Computed values

near-interface V_O–H defect in the a-Al₂O₃/β-Ga₂O₃(2̄01) stack, a-Al₂O₃ side of interface 1, d = 3.1 Å; HSE06 hybrid DFT (remark: one site in one model; a lower structure may be missing; not checked against measurements); binding energy (positive if bound) relative to interstitial H 5.3 Å into the amorphous Al2O3 (Fermi level at the CBM of β-Ga2O3) 0.79 eV